Sc4ZrAg5 [P4/mmm] was studied in r2SCAN+D3(BJ), where its density of states within about 0.2 eV of the Fermi level equals 0.867 states/eV per atom. HfCrIr2 [P2/m] was studied in PBEsol, where its density of states within about 0.2 eV of the Fermi level equals 0.789 states/eV per atom. PtPd3Ga4 [R3] was studied in vdW-DF3-opt2, where its density of states within about 0.2 eV of the Fermi level equals 0.251 states/eV per atom. Within r2SCAN+D4, Zn3N2 [Fmmm] (uniaxial strain ε = -3.6% along [001]) is found to have a density of states within about 0.2 eV of the Fermi level of 0.049 states/eV per atom.